Simulation summary

At the r²SCAN level, monoclinic Na₂Si₃O₇ (space group C2/c) shows a m*_DOS (electrons) of 0.45 m_e, a conduction-band effective DOS at room temperature of 7.6e+18 per cm³, an E_CB2 − E_CB1 of 1.28 eV, a hole mass of 3.0 m_e, a hole density-of-states effective mass of 3.1 m_e and a hole effective density of states (Nv) at room temperature of 1.3e+20 per cm³.

At the r2SCAN+U level, Zn2Mo3O8 (space group P63mc) shows a m*_DOS (electrons) of 19 m_e, a conduction-band effective DOS at room temperature of 2.1e+21 per cm³, an E_CB2 − E_CB1 of 0.00 eV, a hole mass of 12 m_e, a hole density-of-states effective mass of 19 m_e and a hole effective density of states (Nv) at room temperature of 2.1e+21 per cm³.

According to r²SCAN, BaTi(AsO4)2 (space group P-3) has a m*_DOS (electrons) of 7.8 m_e, a conduction-band effective DOS at room temperature of 5.5e+20 per cm³, an E_CB2 − E_CB1 of 0.22 eV, a hole mass of 4.2 m_e, a hole density-of-states effective mass of 8.6 m_e and a hole effective density of states (Nv) at room temperature of 6.3e+20 per cm³.

According to r2SCAN+rVV10, monoclinic C₁₀H₁₅Br₂Cl₃O (space group P2₁) has a m*_DOS (electrons) of 5.3 m_e, a conduction-band effective DOS at room temperature of 3e+20 per cm³, an E_CB2 − E_CB1 of 0.07 eV, a hole mass of 24 m_e, a hole density-of-states effective mass of 11 m_e and a hole effective density of states (Nv) at room temperature of 8.6e+20 per cm³.

At the r2SCAN+rVV10 level, monoclinic C₁₂H₁₅NO₅ (space group P2₁) shows a m*_DOS (electrons) of 12 m_e, a conduction-band effective DOS at room temperature of 9.9e+20 per cm³, an E_CB2 − E_CB1 of 0.23 eV, a hole mass of 3.5 m_e, a hole density-of-states effective mass of 4.0 m_e and a hole effective density of states (Nv) at room temperature of 2e+20 per cm³.

At the r²SCAN level, monoclinic Li₂PbNpS₄ (space group P2/m) shows a m*_DOS (electrons) of 17 m_e, a conduction-band effective DOS at room temperature of 1.7e+21 per cm³, a splitting between the lowest CB and the next like-spin CB of 0.00 eV, a hole mass of 0.91 m_e, a hole density-of-states effective mass of 1.8 m_e and a hole effective density of states (Nv) at room temperature of 6.2e+19 per cm³.

At the r²SCAN level, CaCuN (space group Cmcm) shows a m*_DOS (electrons) of 1.9 m_e, a conduction-band effective DOS at room temperature of 6.8e+19 per cm³, an E_CB2 − E_CB1 of 0.50 eV, a hole mass of 1.0 m_e, a hole density-of-states effective mass of 2.2 m_e and a hole effective density of states (Nv) at room temperature of 8.3e+19 per cm³.

According to r2SCAN+rVV10, monoclinic C₁₀H₁₃ClN₄O (space group Cc) has a m*_DOS (electrons) of 9.9 m_e, a conduction-band effective DOS at room temperature of 7.8e+20 per cm³, an E_CB2 − E_CB1 of 0.00 eV, a hole mass of 7.9 m_e, a hole density-of-states effective mass of 9.7 m_e and a hole effective density of states (Nv) at room temperature of 7.6e+20 per cm³.

According to r²SCAN, rhombohedral Li₇N₂H (space group R-3m) has a m*_DOS (electrons) of 1.1 m_e, a conduction-band effective DOS at room temperature of 2.7e+19 per cm³, an E_CB2 − E_CB1 of 1.62 eV, a hole mass of 1.6 m_e, a hole density-of-states effective mass of 4.3 m_e and a hole effective density of states (Nv) at room temperature of 2.2e+20 per cm³.

According to r2SCAN+U, U2PuO6 (space group Immm) has a m*_DOS (electrons) of 2.0 m_e, a conduction-band effective DOS at room temperature of 6.9e+19 per cm³, a splitting between the lowest CB and the next like-spin CB of 0.12 eV, an absolute energy difference between the majority- and minority-spin conduction band edges of 1.15 eV, a hole mass of 5.1 m_e and a hole density-of-states effective mass of 6.3 m_e.

At the r2SCAN+rVV10 level, orthorhombic K₇NbAs₄ (space group Pmn2₁) shows a m*_DOS (electrons) of 7.2 m_e, a conduction-band effective DOS at room temperature of 4.8e+20 per cm³, an E_CB2 − E_CB1 of 0.00 eV, a hole mass of 6.0 m_e, a hole density-of-states effective mass of 8.8 m_e and a hole effective density of states (Nv) at room temperature of 6.5e+20 per cm³.

At the r2SCAN+U level, orthorhombic KGdCoO₃ (space group Cmcm) shows a m*_DOS (electrons) of 1.8 m_e, a conduction-band effective DOS at room temperature of 6.1e+19 per cm³, a splitting between the lowest CB and the next like-spin CB of 1.00 eV, an absolute energy difference between the majority- and minority-spin conduction band edges of 1.17 eV, a hole mass of 2.0 m_e and a hole density-of-states effective mass of 2.8 m_e.